Calculated properties

Crystal	System	Theory	Remark	Result
Al(CH3)2Cl2* → Al(CH3)2Cl* + Cl* on Al/Rh-terminated RhAl(110)	-	harmonic transition-state theory on optB88-vdW//rev-vdW-DF2	the same calculation in rev-vdW-DF2 missed its lab check on barriers; no saddle was found on the path	log10 of the forward rate constant in s⁻¹ at 200 °C 8.4; log10 of the forward rate constant in s⁻¹ at 300 °C 9.1; log10 of the forward rate constant in s⁻¹ at 400 °C 9.5; log10 kb (s⁻¹ per site, unit coverages) at 300 °C 7.6
the reaction Al(C2H5)2F* → Al(C2H5)F* + C2H5* on Al/Ni-terminated NiAl(110)	-	harmonic transition-state theory on optB88-vdW//rev-vdW-DF2	the same calculation in rev-vdW-DF2 missed its lab check on barriers	log10 of the forward rate constant in s⁻¹ at 200 °C 9.0; log10 of the forward rate constant in s⁻¹ at 300 °C 9.5; log10 of the forward rate constant in s⁻¹ at 400 °C 9.9; log10 kb (s⁻¹ per site, unit coverages) at 300 °C 10.5; log10 of the probability of reaction per surface impingement from the gas at 300 °C 0.0
reaction AlH(Me-amd)* → Al(Me-amd)* + H* on Ir(111)	Me-amd: N,N'-dimethylacetamidinate	harmonic transition-state theory on r2SCAN+rVV10//rev-vdW-DF2	the same calculation in rev-vdW-DF2 missed its lab check on barriers; a bond is so stretched that an adsorbate may be little more than its pieces	log10 of the forward rate constant in s⁻¹ at 200 °C 11.5; log10 of the forward rate constant in s⁻¹ at 300 °C 11.8; log10 of the forward rate constant in s⁻¹ at 400 °C 12.0
Mo(H2O)(NH)* → Mo(NH)* + H2O* on the Mo/N-terminated β-Mo2N(001) surface	-	harmonic transition-state theory on RPBE//rev-vdW-DF2	-	log10 of the forward rate constant in s⁻¹ at 200 °C 7.2; log10 of the forward rate constant in s⁻¹ at 300 °C 8.2; log10 of the forward rate constant in s⁻¹ at 400 °C 8.8
reaction Mo((CH3)3CN)2(N(CH3)2)2* → Mo(CH3C(CH2)(CH3)N)((CH3)3CN)(N(CH3)2)2* + H* on Mo(110) precovered with 11.4 Si per nm²	slab area 1.75 × 10⁻¹⁴ cm² per cell	harmonic transition-state theory on rev-vdW-DF2	this method missed its lab check on clean surfaces' barriers; the surface itself rearranges; may be too fast, as any rise to the separated fragments isn't counted	log10 of the forward rate constant in s⁻¹ at 200 °C -0.6; log10 of the forward rate constant in s⁻¹ at 300 °C 1.8; log10 of the forward rate constant in s⁻¹ at 400 °C 3.4
AlBrI(a) → AlI(a) + Br(a) on the Al-terminated (110) face of Al3Ti	-	harmonic transition-state theory on rev-vdW-DF2	this method missed its lab check on barriers	log10 of the forward rate constant in s⁻¹ at 200 °C 8.8; log10 of the forward rate constant in s⁻¹ at 300 °C 9.5; log10 of the forward rate constant in s⁻¹ at 400 °C 9.9; log10 kb (s⁻¹ per site, unit coverages) at 300 °C 12.4
Si(CH3)3(OH)* dissociation into Si(CH3)2(OH)* and CH3* on Ru(0001)	-	harmonic transition-state theory on optB88-vdW//rev-vdW-DF2	the same calculation in rev-vdW-DF2 missed its lab check on barriers	log10 of the forward rate constant in s⁻¹ at 200 °C 2.0; log10 of the forward rate constant in s⁻¹ at 300 °C 3.6; log10 of the forward rate constant in s⁻¹ at 400 °C 4.8; log10 kb (s⁻¹ per site, unit coverages) at 300 °C -0.3; log10 of the probability of reaction per surface impingement from the gas at 300 °C -4.7
reaction W(CH3)* + O* → W(CH2)* + OH* on the W(110) surface	-	harmonic transition-state theory on rev-vdW-DF2	this method missed its lab check on barriers	log10(kf/s⁻¹) at 200 °C, per site at unit coverages -1.5; log10(kf/s⁻¹) at 300 °C, per site at unit coverages 0.7; log10(kf/s⁻¹) at 400 °C, per site at unit coverages 2.3; log10 kb (s⁻¹ per site, unit coverages) at 300 °C 9.5
reaction Ta(HN(CH3)2)(N(CH3)2)2N* → Ta(N(CH3)2)2N* + HN(CH3)2* on N-terminated ε-TaN(10-11)	-	harmonic transition-state theory on r2SCAN+rVV10//rev-vdW-DF2	the same calculation in rev-vdW-DF2 missed its lab check on barriers	log10 of the forward rate constant in s⁻¹ at 200 °C 5.7; log10 of the forward rate constant in s⁻¹ at 300 °C 7.3; log10 of the forward rate constant in s⁻¹ at 400 °C 8.4; log10 kb (s⁻¹ per site, unit coverages) at 300 °C -5.0
SiIN(CH3)2(ads) → N(CH3)2(ads) + SiI(ads) on C49-TiSi2(021) (Si termination, a < c < b)	-	harmonic transition-state theory on r2SCAN+rVV10//rev-vdW-DF2	the same calculation in rev-vdW-DF2 missed its lab check on barriers	log10 of the forward rate constant in s⁻¹ at 200 °C 10.1; log10 of the forward rate constant in s⁻¹ at 300 °C 10.7; log10 of the forward rate constant in s⁻¹ at 400 °C 11.1; log10 kb (s⁻¹ per site, unit coverages) at 300 °C 6.5
Al(CH3)Cl* dissociation into AlCl* and CH3* on Cu(111)	-	harmonic transition-state theory on r2SCAN+rVV10//rev-vdW-DF2	the same calculation in rev-vdW-DF2 missed its lab check on barriers	log10 of the forward rate constant in s⁻¹ at 200 °C 3.9; log10 of the forward rate constant in s⁻¹ at 300 °C 5.3; log10 of the forward rate constant in s⁻¹ at 400 °C 6.3; log10 kb (s⁻¹ per site, unit coverages) at 300 °C 9.2
splitting of adsorbed C2H4 into adsorbed CH2CH and one hydrogen adatom on the silicon-terminated (10-11) plane of hexagonal MoSi2	-	harmonic transition-state theory on optB88-vdW//rev-vdW-DF2	the same calculation in rev-vdW-DF2 missed its lab check on barriers	log10 of the forward rate constant in s⁻¹ at 200 °C 5.6; log10 of the forward rate constant in s⁻¹ at 300 °C 6.8; log10 of the forward rate constant in s⁻¹ at 400 °C 7.7; log10 kb (s⁻¹ per site, unit coverages) at 300 °C 7.1; log10 of the probability of reaction per surface impingement from the gas at 300 °C 0.0
elementary step Ti(NH3)I2* → TiI2* + NH3* on TiN(100) with mixed N/Ti termination	-	harmonic transition-state theory on RPBE//rev-vdW-DF2	-	log10 of the forward rate constant in s⁻¹ at 200 °C 9.3; log10 of the forward rate constant in s⁻¹ at 300 °C 9.8; log10 of the forward rate constant in s⁻¹ at 400 °C 10.2; log10 kb (s⁻¹ per site, unit coverages) at 300 °C 11.3
CH3OH* dissociation to CH2OH* + H* on Si-terminated PtSi(011) (cell axes ordered b < a < c)	-	harmonic transition-state theory on optB88-vdW//rev-vdW-DF2	the same calculation in rev-vdW-DF2 missed its lab check on barriers	log10 of the forward rate constant in s⁻¹ at 200 °C -0.6; log10 of the forward rate constant in s⁻¹ at 300 °C 1.8; log10 of the forward rate constant in s⁻¹ at 400 °C 3.5; log10 kb (s⁻¹ per site, unit coverages) at 300 °C -3.2; log10 of the probability of reaction per surface impingement from the gas at 300 °C -7.9
the reaction Al(C2H5)(Cp)* → Al(C2H5)* + (Cp)* on Al-terminated θ-CuAl2(001)	-	harmonic transition-state theory on r2SCAN+rVV10//rev-vdW-DF2	the same calculation in rev-vdW-DF2 missed its lab check on barriers; a bond is so stretched that an adsorbate may be little more than its pieces; the saddle has no imaginary mode on a rigid slab	log10 of the forward rate constant in s⁻¹ at 200 °C 11.9; log10 of the forward rate constant in s⁻¹ at 300 °C 12.0; log10 of the forward rate constant in s⁻¹ at 400 °C 12.1
surface reaction CH3N(CH3)CH2CHN(CH3)CH3_ads → CH3N(CH3)CH2CN(CH3)CH3_ads + H_ads on single-crystal Ni(111)	-	harmonic transition-state theory on optB88-vdW//rev-vdW-DF2	the same calculation in rev-vdW-DF2 missed its lab check on barriers	log10 of the forward rate constant in s⁻¹ at 200 °C 8.3; log10 of the forward rate constant in s⁻¹ at 300 °C 9.2; log10 of the forward rate constant in s⁻¹ at 400 °C 9.9; log10 kb (s⁻¹ per site, unit coverages) at 300 °C 6.5
reaction CH3* → CH2* + H* on Ru/Si-terminated CsCl-type RuSi(110)	-	harmonic transition-state theory on RPBE//rev-vdW-DF2	-	log10 of the forward rate constant in s⁻¹ at 200 °C 3.1; log10 of the forward rate constant in s⁻¹ at 300 °C 4.6; log10 of the forward rate constant in s⁻¹ at 400 °C 5.6; log10 kb (s⁻¹ per site, unit coverages) at 300 °C 10.4
SiF2I(a) → SiFI(a) + F(a) on the Si-terminated (111) face of CoSi2	-	harmonic transition-state theory on r2SCAN+rVV10//rev-vdW-DF2	the same calculation in rev-vdW-DF2 missed its lab check on barriers	log10 of the forward rate constant in s⁻¹ at 200 °C 7.0; log10 of the forward rate constant in s⁻¹ at 300 °C 8.0; log10 of the forward rate constant in s⁻¹ at 400 °C 8.7; log10 kb (s⁻¹ per site, unit coverages) at 300 °C 10.5
the reaction cyclo[CCCH2CHCCHCHCH2]* → cyclo[CCCH2CHCCCHCH2]* + H* on Rh(211)	-	harmonic transition-state theory on optB88-vdW//rev-vdW-DF2	the same calculation in rev-vdW-DF2 missed its lab check on barriers	log10 of the forward rate constant in s⁻¹ at 200 °C 10.5; log10 of the forward rate constant in s⁻¹ at 300 °C 11.0; log10 of the forward rate constant in s⁻¹ at 400 °C 11.3; log10 kb (s⁻¹ per site, unit coverages) at 300 °C 7.5
*MoBr4 + *SiH3 → *MoBr3 + *SiH3Br on Si-terminated Mo3Si(110)	-	harmonic transition-state theory on RPBE//rev-vdW-DF2	only an estimate, as no saddle converged	log10(kf/s⁻¹) at 200 °C, per site at unit coverages 4.9; log10(kf/s⁻¹) at 300 °C, per site at unit coverages 6.4; log10(kf/s⁻¹) at 400 °C, per site at unit coverages 7.5; log10 kb (s⁻¹ per site, unit coverages) at 300 °C 1.2
the reaction cyclo[C(CH2CH3)(SiH2)CHCHCHCH]* → (EtCp)* + SiH2* on Ni/Si-terminated NiSi(010) (axes b < a < c)	-	harmonic transition-state theory on rev-vdW-DF2	this method missed its lab check on barriers	log10 of the forward rate constant in s⁻¹ at 200 °C 5.5; log10 of the forward rate constant in s⁻¹ at 300 °C 6.8; log10 of the forward rate constant in s⁻¹ at 400 °C 7.8; log10 kb (s⁻¹ per site, unit coverages) at 300 °C 2.5
the reaction CHNH2* → CNH2* + H* on Al-terminated RuAl(100)	-	harmonic transition-state theory on r2SCAN+rVV10//rev-vdW-DF2	the same calculation in rev-vdW-DF2 missed its lab check on barriers	log10 of the forward rate constant in s⁻¹ at 200 °C 1.9; log10 of the forward rate constant in s⁻¹ at 300 °C 3.9; log10 of the forward rate constant in s⁻¹ at 400 °C 5.3; log10 kb (s⁻¹ per site, unit coverages) at 300 °C 10.2
SiH2OH(a) → SiHOH(a) + H(a) on the Si-terminated (110) face of Mo5Si3	-	harmonic transition-state theory on optB88-vdW//rev-vdW-DF2	the same calculation in rev-vdW-DF2 missed its lab check on barriers	log10 of the forward rate constant in s⁻¹ at 200 °C 6.6; log10 of the forward rate constant in s⁻¹ at 300 °C 7.7; log10 of the forward rate constant in s⁻¹ at 400 °C 8.5; log10 kb (s⁻¹ per site, unit coverages) at 300 °C 7.1
reaction cod* → cyclo[CH2CH2CHCHCH2CHCHCH]* + H* on Al/Ir-terminated IrAl(110)	cod: 1,5-cyclooctadiene	harmonic transition-state theory on RPBE//rev-vdW-DF2	-	log10 of the forward rate constant in s⁻¹ at 200 °C 4.9; log10 of the forward rate constant in s⁻¹ at 300 °C 6.3; log10 of the forward rate constant in s⁻¹ at 400 °C 7.3; log10 kb (s⁻¹ per site, unit coverages) at 300 °C 6.3; log10 of the probability of reaction per surface impingement from the gas at 300 °C -12.0
reaction CN* → C* + N* on Si-terminated IrSi(011) (axes b < a < c)	-	harmonic transition-state theory on RPBE//rev-vdW-DF2	the barrier may be too low, as DFT didn't follow the whole path	log10 of the forward rate constant in s⁻¹ at 200 °C -19.4; log10 of the forward rate constant in s⁻¹ at 300 °C -13.7; log10 of the forward rate constant in s⁻¹ at 400 °C -9.8; log10 kb (s⁻¹ per site, unit coverages) at 300 °C 5.7
SiI2N(CH3)2* → N(CH3)2* + SiI2* on Si-terminated TaSi2(10-12)	-	harmonic transition-state theory on r2SCAN+rVV10//rev-vdW-DF2	the same calculation in rev-vdW-DF2 missed its lab check on barriers	log10 of the forward rate constant in s⁻¹ at 200 °C 6.2; log10 of the forward rate constant in s⁻¹ at 300 °C 7.4; log10 of the forward rate constant in s⁻¹ at 400 °C 8.3; log10 kb (s⁻¹ per site, unit coverages) at 300 °C 7.2
reaction Hf(CH3NCH2)(N(CH3)2)* → Hf(N(CH3)2)* + CH3NCH2* on Si-terminated HfSi(210) (axes b < c < a)	-	harmonic transition-state theory on r2SCAN+rVV10//rev-vdW-DF2	the same calculation in rev-vdW-DF2 missed its lab check on barriers	log10 of the forward rate constant in s⁻¹ at 200 °C -6.2; log10 of the forward rate constant in s⁻¹ at 300 °C -2.7; log10 of the forward rate constant in s⁻¹ at 400 °C -0.2; log10 kb (s⁻¹ per site, unit coverages) at 300 °C 10.2
CH3CH(CH3)N(a) → CH3C(CH3)N(a) + H(a) on the Si-terminated (111) face of NiSi2	-	harmonic transition-state theory on RPBE//rev-vdW-DF2	-	log10 of the forward rate constant in s⁻¹ at 200 °C 10.7; log10 of the forward rate constant in s⁻¹ at 300 °C 11.3; log10 of the forward rate constant in s⁻¹ at 400 °C 11.6; log10 kb (s⁻¹ per site, unit coverages) at 300 °C 3.3
CH2CH* → CH2* + CH* on Si-terminated NbSi2(10-12)	-	harmonic transition-state theory on rev-vdW-DF2	this method missed its lab check on barriers; the barrier may be far too high, as the path may not begin at the reactant's lowest pose	log10 of the forward rate constant in s⁻¹ at 200 °C 5.4; log10 of the forward rate constant in s⁻¹ at 300 °C 6.7; log10 of the forward rate constant in s⁻¹ at 400 °C 7.7; log10 kb (s⁻¹ per site, unit coverages) at 300 °C 3.7
surface reaction CH2C(CH2)O_ads → CH2C(CH)O_ads + H_ads on single-crystal Pt(111)	-	harmonic transition-state theory on RPBE//rev-vdW-DF2	-	log10 of the forward rate constant in s⁻¹ at 200 °C 6.0; log10 of the forward rate constant in s⁻¹ at 300 °C 7.4; log10 of the forward rate constant in s⁻¹ at 400 °C 8.3; log10 kb (s⁻¹ per site, unit coverages) at 300 °C 6.9
the reaction Al(CH3)2Cl* → Al(CH3)2* + Cl* on Al/Sc-terminated Al3Sc(111)	-	harmonic transition-state theory on r2SCAN+rVV10//rev-vdW-DF2	the same calculation in rev-vdW-DF2 missed its lab check on barriers; no saddle, as the path falls straight to the products	log10 of the forward rate constant in s⁻¹ at 200 °C 11.1; log10 of the forward rate constant in s⁻¹ at 300 °C 11.3; log10 of the forward rate constant in s⁻¹ at 400 °C 11.4; log10 kb (s⁻¹ per site, unit coverages) at 300 °C 9.6; log10 of the probability of reaction per surface impingement from the gas at 300 °C 0.0